CH3NCH2 adsorbed on N-terminated ε-TaN(10-11) by optB88-vdW//rev-vdW-DF2 (remark: the same calculation in rev-vdW-DF2 missed its lab check) => energy of adsorption (negative = exothermic) -3.27 eV, formation energy w.r.t. CH<sub>4</sub>(g) + NH<sub>3</sub>(g) + H<sub>2</sub>(g) -0.22 eV
O<sub>2</sub> adsorbed on the fluorinated m-ZrO<sub>2</sub>(-111) surface with a surface F density of 18.0 nm⁻², not dissociated, surface concentration 0.75E14 cm-2 by rev-vdW-DF2//r2SCAN+rVV10 (remark: not checked against measurements; the surface is metastable, as it has a lower form) => adsorption energy, defined as E(adsorbate/surface) − E(surface) − E(free adsorbate) -0.11 eV